CsGe6Nb24Te24 [P4/m, No. 83] | r2SCAN+rVV10 | magnetic moment per atom 0.0 μB per atom
(100) disodium disilicate surface [Pbcm, No. 57] | r2SCAN meta-GGA | semi-local DFT ionization potential (IP) 5.87 eV | electron affinity at the semilocal level 0.78 eV
(11-22) Ge3OZr5 surface [P63/mcm, No. 193] | DFT (PBEsol) | vacuum work function 3.7 eV
Ba2TaAs3 [C2/c] | r2SCAN+rVV10 | crystallographic density Dx 5.85 g/cm3 | energy above the lowest-energy combination of other phases 15 meV/atom | cohesive energy (E_coh) 4.75 eV per atom
chalcopyrite ZnSnN2 [I-42d], (110) surface | r2SCAN meta-GGA | surface formation energy 1.7 J/m^2
Li6O(AsO4)Cl [F-43m], (331) surface | r2SCAN meta-GGA | surface formation energy 0.7 J/m^2
GeMo2Si5W [Cmmm, No. 65] | r2SCAN meta-GGA | average volume per atom 14 Å³ per atom
Ta2C3 [R-3m] | r2SCAN meta-GGA | formation energy -0.1 eV per atom
AlO6Ti2V [R3, No. 146], neutral O vacancy | r2SCAN meta-GGA | net moment change per monovacancy (ΔM_vac) 0.00 Bohr magnetons
(100) MgPd5Te surface [P4/mmm, No. 123] | DFT (PBEsol) | vacuum work function 4.6 eV
4H-gallium(III) arsenide | DFT-LDA | crystallographic density Dx 5.47 g/cm3 [lab value: GaAs (F-43m): density 5.32 g/cm³ (semi-insulating)]
Mg3SeTe2 [Cmc21, No. 36] | HSE06 hybrid DFT | theoretical VBM–CBM gap 3.4 eV
AgAuMg4Rh2Sb4 [I-4, No. 82] | r2SCAN+rVV10 | theoretical VBM–CBM gap 0.0 eV
F12MnV2 [R-3, No. 148] | r2SCAN+U+rVV10 | average volume per atom 12 Å³ per atom
AsCu3SSe3 [Cm, No. 8] | r2SCAN meta-GGA | average volume per atom 21 Å³ per atom
pyrochlore-type tungstic oxide | r2SCAN+U | theoretical VBM–CBM gap 3.1 eV [lab value: WO3 (P21/c): band gap 2.8 eV (approximate)]
Bi2Hf4N3 [R-3m, No. 166] | r2SCAN meta-GGA | average volume per atom 17 Å³ per atom
KLaTeSe [R3m], (0001) surface | r2SCAN+rVV10 | surface formation energy 0.5 J/m^2
(110) MoN4Zn3 surface [P-43m, No. 215], slab: large | the study of adsorption in HSE06+D4 (starting from r2SCAN's structures) | adsorption energy ΔE_H calculated with HSE06+D4 -0.32 eV
GeSSe3Sr3 [R3m, No. 160] | r2SCAN+rVV10 | average volume per atom 29 Å³ per atom
CHfO32Sc7V7 [Cm, No. 8] | r2SCAN meta-GGA | crystallographic density Dx 4.17 g/cm3 | energy above the lowest-energy combination of other phases 31 meV/atom | cohesive energy (E_coh) 6.49 eV per atom
Cu2Au7 [P-31m] | r2SCAN meta-GGA | magnetic moment per atom 0.0 μB per atom
Cu2Ge3La6Ni [P21/m, No. 11] | r2SCAN meta-GGA (remark: the magnetic order is undecided) | magnetic moment per atom 0.1 μB per atom
HgTiTe2 [P63/mmc], (0001) surface | the study of adsorption in HSE06+D4 (starting from r2SCAN's structures) | adsorption energy ΔE_Cl calculated with HSE06+D4 -0.15 eV